Task: estimate the r2SCAN+rVV10 with HSE06 band edges result for the TaN(110)–ML GaS interface (remark: the sheet didn't stay whole; this method failed a lab check: a barrier's change between two contacts, against spectra).
Answer: electron barrier 1.07 eV and hole barrier 2.20 eV

Task: estimate the r2SCAN+rVV10 with HSE06 band edges result for Cmcm ScSi(010)/I$\bar{4}$2d CuAlSe$_{2}$(110) (remark: this method failed a lab check: a barrier's change between two metals on one substrate).
Answer: electron barrier 1.05 eV and hole barrier 1.26 eV

Task: estimate the r2SCAN+rVV10 with HSE06 band edges result for P6$_{3}$/mmc Lu(0001)/C2/m Sc$_{2}$Si$_{2}$O$_{7}$(110) (remark: this method failed a lab check: a barrier's change between two metals on one substrate).
Answer: electron barrier 0.959 eV and hole barrier 5.43 eV

Task: estimate the r2SCAN+rVV10 with HSE06 band edges result for Pm-3m ScAl3(110) on F-43m CdS(110) (remark: this method failed a lab check: a barrier's change between two metals on one substrate).
Answer: electron barrier 0.0528 eV and hole barrier 2.06 eV

Q: What does r2SCAN+rVV10 with HSE06 band edges give for P63/mmc La(0001) on F-43m CdS(110) (remark: this method failed a lab check: a barrier's change between two metals on one substrate)?
A: The electron barrier is -0.0451 eV and the hole barrier is 2.16 eV.

Q: What does r2SCAN+rVV10 with HSE06 band edges give for P6$_{3}$/mmc Er(10$\bar{1}$0)/P6$_{3}$mc AlN(11$\bar{2}$0), coincidence cell 4 (remark: this method failed a lab check: a barrier's change between two metals on one substrate; 4f levels left out)?
A: The electron barrier is 2.31 eV and the hole barrier is 3.34 eV.

Q: What does r2SCAN+rVV10 with HSE06 band edges give for Fm-3m HoTe(100) on Fm-3m CaS(100) (remark: this method failed a lab check: a barrier's change between two metals on one substrate; 4f levels left out)?
A: The electron barrier is 0.902 eV and the hole barrier is 2.49 eV.

Q: What does r2SCAN+rVV10 with HSE06 band edges give for P63/mmc TiSe(10-10) on Cmcm KCuO2(010) (remark: this method failed a lab check: a barrier's change between two metals on one substrate)?
A: The electron barrier is 1.65 eV and the hole barrier is 1.29 eV.

Task: estimate the r2SCAN+rVV10 with HSE06 band edges result for P6$_{3}$/mmc C(0001)/Ibam SiSe$_{2}$(110) (remark: this method failed a lab check: a barrier's change between two metals on one substrate).
Answer: electron barrier 0.884 eV and hole barrier 1.77 eV

Q: What does r2SCAN with hybrid band edges give for amorphous Al$_{0.9}$Pr$_{0.1}$O$_{1.5}$ on top of GaN (remark: a learned potential made the glass; this method failed a lab check: barrier for electrons; 4f levels left out)?
A: The electron barrier is 2.64 eV.

Task: estimate the r2SCAN+rVV10 with HSE06 band edges result for P$\bar{6}$m2 MoP(10$\bar{1}$0)/P2$_{1}$/c HfO$_{2}$(11$\bar{1}$) (remark: this method failed a lab check: a barrier's change between two metals on one substrate).
Answer: electron barrier 2.28 eV and hole barrier 3.39 eV

Q: What does r2SCAN+rVV10 with HSE06 band edges give for Cmcm NiB(010)/P4$_{2}$/mnm MnO$_{2}$(100) (remark: this method failed a lab check: a barrier's change between two metals on one substrate)?
A: The electron barrier is 0.458 eV and the hole barrier is 1.32 eV.

Task: estimate the r2SCAN+rVV10 with HSE06 band edges result for P6$_{3}$/mmc Ru(10$\bar{1}$0)/P4/nmm NaMgAs(001) (remark: this method failed a lab check: a barrier's change between two metals on one substrate).
Answer: electron barrier 0.0613 eV and hole barrier 1.69 eV

Q: What does r2SCAN+rVV10 with HSE06 band edges give for P6$_{3}$/mmc Ti$_{3}$Al(10$\bar{1}$0)/F$\bar{4}$3m CdSe(110) (remark: this method failed a lab check: a barrier's change between two metals on one substrate)?
A: The electron barrier is -0.230 eV and the hole barrier is 1.62 eV.

Task: estimate the r2SCAN+rVV10 with HSE06 band edges result for Fd-3m TiW(110) [bcc (110)] on P-4m2 CdZnTe2(100) [zincblende (110)] (remark: this method failed a lab check: a barrier's change between two metals on one substrate).
Answer: electron barrier 0.0473 eV and hole barrier 1.48 eV

Q: What does r2SCAN with HSE06 band edges give for Rh$_{2}$Si on a GaP(100) substrate (remark: this method failed a lab check: a barrier's change between two contacts on one III–V crystal; this method failed a lab check: a barrier's change between two nitrides or other such compounds on Si or Ge)?
A: The electron barrier is 1.24 eV and the hole barrier is 0.999 eV.

Task: estimate the r2SCAN+rVV10 with HSE06 band edges result for Fm$\bar{3}$m Cu(110)/C2/c Bi$_{2}$Se$_{3}$O$_{10}$(100) (remark: this method failed a lab check: a barrier's change between two metals on one substrate).
Answer: electron barrier 2.00 eV and hole barrier 2.69 eV

Q: What does r2SCAN+rVV10 with HSE06 band edges give for P$\bar{6}$m2 LiPd(10$\bar{1}$1)/I$\bar{4}$2d CuGaS$_{2}$(110) (remark: this method failed a lab check: a barrier's change between two metals on one substrate)?
A: The electron barrier is 0.750 eV and the hole barrier is 1.43 eV.

Q: What does r2SCAN+rVV10 with HSE06 band edges give for P-6m2 MoP(0001) on Fm-3m SrF2(111) (remark: this method failed a lab check: a barrier's change between two metals on one substrate)?
A: The electron barrier is 2.28 eV and the hole barrier is 6.79 eV.

Task: estimate the r2SCAN+rVV10 with HSE06 band edges result for Pm$\bar{3}$m SrTl(110)/I$\bar{4}$2d CdSiAs$_{2}$(110) (remark: this method failed a lab check: a barrier's change between two metals on one substrate).
Answer: electron barrier 0.644 eV and hole barrier 0.809 eV

Q: What does r2SCAN+rVV10 with HSE06 band edges give for Pmmn Ag$_{3}$Sn(001)/Pmc2$_{1}$ ScAlN$_{2}$(100) [wurtzite (11-20)] (remark: this method failed a lab check: a barrier's change between two metals on one substrate)?
A: The electron barrier is 2.61 eV and the hole barrier is 1.60 eV.

Task: estimate the r2SCAN with HSE06 band edges result for Ho on an AlAs(001) substrate (remark: this method failed a lab check: a barrier's change between two contacts on one III–V crystal; this method failed a lab check: a barrier's change between two nitrides or other such compounds on Si or Ge; 4f levels left out).
Answer: electron barrier 0.436 eV and hole barrier 1.56 eV

Q: What does r2SCAN+rVV10 with HSE06 band edges give for the Cr(110)/PbWO$_{4}$(101) interface?
A: The electron barrier is 1.28 eV.

Task: estimate the r2SCAN+rVV10 with HSE06 band edges result for Pm-3n Mo3Ga(100) on Cmc21 Rb2S3(010) (remark: this method failed a lab check: a barrier's change between two metals on one substrate).
Answer: electron barrier 0.477 eV and hole barrier 1.92 eV

Task: estimate the r2SCAN+rVV10 with HSE06 band edges result for Pm$\bar{3}$m ScAl$_{3}$(110)/F$\bar{4}$3m BN(110) (remark: this method failed a lab check: a barrier's change between two metals on one substrate).
Answer: electron barrier 2.48 eV and hole barrier 3.31 eV

Q: What does r2SCAN+rVV10 with HSE06 band edges give for P6$_{3}$/mmc Sr(0001)/P$\bar{3}$m1 CaZn$_{2}$As$_{2}$(0001), coincidence cell 3 (remark: this method failed a lab check: a barrier's change between two metals on one substrate)?
A: The electron barrier is 0.676 eV and the hole barrier is 0.537 eV.

Q: What does r2SCAN+rVV10 with HSE06 band edges give for P63/mmc MnAs(10-10) on Fd-3m C(100) (remark: this method failed a lab check: a barrier's change between two metals on one substrate)?
A: The electron barrier is 4.34 eV and the hole barrier is 0.962 eV.

Task: estimate the r2SCAN+rVV10 with HSE06 band edges result for the Ag(111)/PbF$_{2}$(110) interface.
Answer: electron barrier 2.50 eV

Task: estimate the r2SCAN+rVV10 with HSE06 band edges result for the Al(111)–ML α-In$_{2}$Se$_{3}$ (tetrahedral In down) interface (remark: this method failed a lab check: a barrier's change between two contacts, against spectra).
Answer: electron barrier 0.211 eV and hole barrier 1.33 eV

Q: What does r2SCAN+rVV10 with HSE06 band edges give for Pm$\bar{3}$m TbHg(100)/I$\bar{4}$ ZnGa$_{2}$S$_{4}$(100) (remark: this method failed a lab check: a barrier's change between two metals on one substrate; 4f levels left out)?
A: The electron barrier is 1.07 eV and the hole barrier is 2.50 eV.

Task: estimate the r2SCAN+rVV10 with HSE06 band edges result for C2/m TaSb$_{2}$(001)/Pmc2$_{1}$ AlInN$_{2}$(110) [wurtzite (10-10)] (remark: this method failed a lab check: a barrier's change between two metals on one substrate).
Answer: electron barrier 0.161 eV and hole barrier 2.35 eV

Q: What does r2SCAN+rVV10 with HSE06 band edges give for Fd$\bar{3}$m ZrMo$_{2}$(110)/R$\bar{3}$c LaAlO$_{3}$(10$\bar{1}$4) (remark: this method failed a lab check: a barrier's change between two metals on one substrate)?
A: The electron barrier is 1.13 eV and the hole barrier is 4.11 eV.